Simulation summary

amorphous In-Ga oxide (In:Ga = 2:1), O atom (bonded to 3 In; 3.48 Å from the defect) at an O vacancy holding one H (charge -1; as H on metal; the missing O was bonded to 2 In and 1 Ga; nearest metals Ga at 1.9 Å, In at 2.2 Å, In at 2.3 Å, In at 3.0 Å and In at 3.6 Å) by LAK on r2SCAN geometries (remark: such values missed their lab check; a learned potential made the glass; it may ionize in a larger cell; metals trap two of the electrons, and in HSE06 such forms are almost never as stable as charge +1; includes a lasting rearrangement of the glass) => quadrupole coupling C_Q of ¹⁷O 3.53 MHz
Al(EtCp)(CH3) adsorbed on Al-terminated NiAl(100) by rev-vdW-DF2 (remark: an adsorbate's ring lies on the surface, and has nearly left its metal; some starts fell apart, so it may be short-lived) => net Bader charge on the adsorbate -2.29 e, work function change on adsorption (one adsorbate per 1.0 nm²) 0.19 eV, highest harmonic wavenumber of the adsorbate 3008 cm-1
amorphous In-Ga-Zn oxide (In:Ga:Zn = 1:3:6), O atom (bonded to 2 Ga and 1 Zn; 3.02 Å from the defect) at an O vacancy holding one H (charge +1; as H on metal; the missing O was bonded to 4 Zn; nearest metals Zn at 2.0 Å, Zn at 2.0 Å, Zn at 2.9 Å, Zn at 2.9 Å and Zn at 3.3 Å) by HSE06 on r2SCAN geometries (remark: such values missed their lab check; a learned potential made the glass; the sign means little, as η is near 1) => quadrupole coupling C_Q of ¹⁷O 5.28 MHz
hydroxylated α-quartz SiO2(10-10) with 7.6 vicinal Si–OH per nm², band of the rock of CH3 bonded to Si (mixed with the antisymmetric Si-C stretch of CH3 bonded to Si; motion of the slab's own bonds; the 3rd highest in wavenumber of 3 such; 2 modes per cell) at the reacting site after the step O-H* + SiMe3(NMe2) → O-SiMe3* + HNMe2, lateral cell size 1.3 nm² by HSE06-D3(BJ) (remark: such values missed their lab check in r2SCAN+rVV10; the product may have lower forms; less sure, as it couples to atoms that were held) => harmonic wavenumber (intensity-weighted mean) 689 cm-1
the aqueous oxidation of the In-As bond of In(OH)2(H2O)-AsH2 (a cluster model of InAs) by Br2, 3 further explicit waters, etchant at 1 mol/L, an alternative to the lowest path found, multistep oxidation by ωB97M-V/SMD//B3LYP-D4 (remark: this method missed its lab check; rough, as a constrained structure stands in for a saddle; the metal has fewer neighbors than in many solids, so may react far more easily than its film; the metal may hold too few waters; ωB97M-V's barriers on metals are below measured ones) => Gibbs energy barrier at 25 °C (largest rise from the reactants or any minimum reached first) 5.3 kJ/mol
monoanion [Ta(C2H2O3)(OH)4]⁻ in water solution, distorted octahedral, singlet, ligand bound by 1 alcohol O and 1 carboxyl O; ligand, in any protonation state: glycolate by B3LYP-D4/C-PCM with no outer waters => O-H bond length of the most positive H 0.967 Å, zero-point energy 251.6 kJ/mol, coordination number of Ta 6
hydroxylated α-Al2O3(0001), with 15.3 bridging OH per nm², surface O atom (bonded to H and 2 Al, and to Al of the adsorbate; donating an H bond to O; 0.2 Å above the adsorbate-free surface's top heavy atom) beside the adsorbed product of the step O-H* + AlMe3 → O-AlMe2* + CH4, coverage 0.73 per nm² by HSE06 ΔSCF on r2SCAN+rVV10 geometries (remark: its lab check passed, but had no case like this; the product may have lower forms) => core-level O 1s binding energy (from the vacuum level of the adsorbate-free surface, calibrated to one measured line) 536.64 eV, core-level O 1s binding-energy shift (relative to the substrate's own line) 2.49 eV
Pb adatom on free-standing 1L 1H-TaS2 with one top-face S atom exchanged for O, adsorbed from below by rev-vdW-DF2 (remark: the same calculation in r2SCAN+rVV10 missed its lab check) => height above the sheet's mid-plane -3.43 Å
Zn2SnO4 (P4122) with 6.25% of the Zn sites occupied by Ce (1.5×10²¹ cm⁻³), neutral impurity under periodic boundary conditions, site surrounded by 4 O, site-symmetry group 2, cell held at the undoped r2SCAN lattice, without spin-orbit coupling by HSE06 on r2SCAN geometries (remark: not checked against measurements) => band velocity relative to the undoped band's (corrected for the array's band folding, at the Fermi surface) 1.02, spectral weight kept by the unfolded band (at the Fermi surface) 93 %, share of the band on Ce (at the Fermi surface) 1.2 %, share of the band on the replaced atom before doping (at the Fermi surface) 1.9 %
the gas-phase protolysis WOCl3F + HF → WOCl2F2 + HCl by ωB97X-D3(BJ) => reaction entropy at 298 K and 1 bar -3.5 J/(mol K), zero-point contribution to the reaction enthalpy -3.9 kJ/mol
gas-phase dissociative electron attachment e⁻ + TeMePh → TePh + CH3⁻ by CCSD(T)//ωB97X-D3(BJ) (remark: not checked against measurements) => thermochemical threshold energy at 0 K 2.10 eV
Si(100)-(2×1) with the dangling bond of every dimer atom saturated by one F, C atom (bonded to 3 H and Al; C-Al 1.95 Å) of intact adsorbed AlMe3, 0.85 nm⁻² coverage by r2SCAN+rVV10 (remark: at best metastable, as a reacted form is lower) => bond length C-H 1.09 Å, height above the adsorbate-free surface's top heavy atom 3.0 Å